Computed values

NaLiSn2S4 (space group Fmm2), 119Sn Mössbauer parameters | r2SCAN | isomer shift against CaSnO3 or SnO2 (Sn): 2.46 mm/s | quadrupole splitting (Sn): 0.27 mm/s | field gradient Vzz (Sn): -3.22 ×10²¹ V/m² | field gradient's asymmetry (Sn): 0.42
Ca6Bi2ON (space group Fm-3m) | r2SCAN | mean Bader charge (Ca): 1.35 e | mean Bader charge (Bi): -2.22 e | mean Bader charge (O): -1.58 e | mean Bader charge (N): -2.05 e
Mg12RhCu6 (space group Im-3) | r2SCAN | mean Bader charge (Mg): 1.44 e | mean Bader charge (Rh): -5.87 e | mean Bader charge (Cu): -1.90 e
Mg3ReH7 (space group P63/mmc) | r2SCAN | gap slope with pressure: 11.0 meV/GPa | calculated gap slope with log volume: -0.72 eV | calculated least direct gap slope with log volume: -0.79 eV | hydrostatic bulk modulus: 65.9 GPa
Au5Zn6 (space group Immm) | r2SCAN | volume: 16.3 Å³/atom
Cu6GeWSe8 (space group P63mc) | r2SCAN | nearest neighbours (Cu–Se): 2.40 Å | nearest neighbours (Ge–Se): 2.40 Å | nearest neighbours (W–Se): 2.40 Å
La2CSe (space group R-3m) | HSE06 | calculated band gap: 0.37 eV
Cs2KTl3Cl6 (space group C2/m) | r2SCAN+rVV10 | electrons per atom (filled shells, Cs 5p): 5.9 | band centre from the valence band top (filled shells, Cs 5p): -6.70 eV | electrons per atom (filled shells, K 3p): 6.0 | band centre from the valence band top (filled shells, K 3p): -12.01 eV | electrons per atom (filled shells, Tl 6s): 1.9 | band centre from the valence band top (filled shells, Tl 6s): -3.20 eV
CaCu2P4 (space group Fddd) | r2SCAN | volume: 17.5 Å³/atom
La2Ni3ZnGa4 (space group P-4m2) | r2SCAN | electrons per atom (filled shells, La 5d): 2.2 | band centre from the Fermi level (filled shells, La 5d): -2.44 eV | electrons per atom (filled shells, La 4f): 0.2 | band centre from the Fermi level (filled shells, La 4f): -1.52 eV | electrons per atom (filled shells, Ni 3d): 8.9 | band centre from the Fermi level (filled shells, Ni 3d): -1.67 eV
Pd5Se8 (space group F-43m) | r2SCAN | mean Bader basin volume (Pd): 17.1 Å³ | mean Bader basin volume (Se): 25.4 Å³
NaSeO2Br (space group P21/m) | r2SCAN + spin-orbit coupling | valence spin splitting: 0.00 meV | valence spin splitting coefficient α: 0.00 eV Å | conduction spin splitting: 0.00 meV | conduction spin splitting coefficient α: 0.00 eV Å
Nb2Te6I (space group P21/c) | r2SCAN+rVV10 | hole mass (at 2° from [101]): 0.72 m_e | hole mass (at 4° from [10−1]): 3.5 m_e | hole mass (along b): 4.8 m_e
ScMgAuAl (space group F-43m) | r2SCAN | nearest neighbours (Mg–Au): 2.89 Å | nearest neighbours (Sc–Al): 2.89 Å | nearest neighbours (Sc–Au): 2.89 Å
RaUS3 (space group Pnma) | r2SCAN+rVV10 | site moments (U): 1.87 μB
Magnéli phase V9O17 | r2SCAN+U | bulk over shear modulus: 2.03 | longitudinal sound speed: 8.73 km/s | transverse sound speed: 4.76 km/s | mean sound speed: 5.30 km/s | Debye temperature: 732 K | minimum lattice thermal conductivity: 2.2 W/(m K)
Mg3Pt (space group P63cm) | r2SCAN | interband ε2 (0.5 eV): 74 | interband ε2 (0.75 eV): 42 | interband ε2 (1 eV): 33 | interband ε2 (1.25 eV): 21 | interband ε2 (1.5 eV): 13 | interband ε2 (2 eV): 15
Mn6Ge2N (space group P-4m2) | r2SCAN | volume: 13.7 Å³/atom
Ni5IrCu2 (space group Immm) | r2SCAN | volume: 11.3 Å³/atom
NiRh6Ir5 (space group Cmmm) | r2SCAN | volume: 13.7 Å³/atom
YF3 (space group P-3c1) | r2SCAN | hole mass (in the ab plane): 6.2 m_e | hole mass (along c): 2.5 m_e
CsCo2SbBr8 (space group R-3) | r2SCAN+U+rVV10 | quadrupole coupling size (Co): 9.79 MHz | highest NQR line (Co): 2.10 MHz | field gradient Vzz (Sb): -0.24 ×10²¹ V/m² | field gradient's asymmetry (Sb): 0.00 | quadrupole coupling size (Sb): 3.15 MHz | highest NQR line (Sb): 0.945 MHz
Rb2NbI2Cl4 (space group Fmmm) | HSE06 | sizes of the largest moments within atomic spheres (Nb): 0.62 μB
Au7Al (space group Fm-3m) | r2SCAN | permittivity at 633 nm (ε1): -11 | permittivity at 633 nm (ε2): 8.1
Sr2Au5Al (space group I4mm) | r2SCAN | states at Fermi level with spin-orbit coupling: 0.42 per eV per atom
Sr2HgSbAs (space group Cmc21) | r2SCAN shifted to the HSE06 gap + spin-orbit coupling | refractive index at long wavelengths: 3.63 | electronic permittivity: 13.1 | refractive index at 589 nm: 3.93 | birefringence at long wavelengths: 0.606 | birefringence at 589 nm: 0.623 | onset of direct absorption at 1 per μm: 0.42 eV
V2Mo2C3 (space group C2/m) | r2SCAN | volume: 10.6 Å³/atom
YPdF7 (space group P21/c) | r2SCAN | nearest neighbours (Pd–F): 1.90 Å | nearest neighbours (Y–F): 2.16 Å
Sc2PtAuGa4 (space group Amm2) | r2SCAN | colour CIELAB (L*): 79 | colour CIELAB (a*): 0.00 | colour CIELAB (b*): 2 | colour CIELAB (C*): 2
Ga2GeBr8 (space group C2/m) | r2SCAN+rVV10 | hole mass (at 6° from the normal to the bc plane): 1.5 m_e | hole mass (along b): 3.7 m_e | hole mass (at 6° from c): 5.0 m_e
K4BaV6O18 (space group R3c) | r2SCAN | electron density of states mass: 20 m_e | effective density of conduction states at 300 K: 2.2e+21 per cm³ | distance to the next conduction band: 0.00 eV | hole mass: 13 m_e | hole density of states mass: 11 m_e | effective density of valence states at 300 K: 9.1e+20 per cm³
Y4GeSe3 (space group I4/mmm) | r2SCAN | bulk modulus: 79 GPa